DFT results

When copper monoxide(101) (space group P42/mmc) (10.1 Å slab) is calculated with r2SCAN meta-GGA (remark: doubtful: it includes the strain energy of another functional's geometry), the surface energy is 0.79 J/m2.

We ran DFT (PBE) on MnCoNi2(110) (space group Pmmm) (4.1 Å slab) (remark: doubtful) and found that its surface energy is 1.92 J/m2.

We ran PET-OMAD-S (machine-learned potential) on TiSiC2(11-20) (space group P63mc) (4.8 Å slab) and found that its surface energy is 2.03 J/m2.

We ran PBE+rVV10L on ordered W0.5Mo0.5Ge0.5Si1.5(010) (space group Amm2) (6.8 Å slab) (remark: doubtful: it includes the strain energy of another functional's geometry) and found that its surface energy is 2.37 J/m2.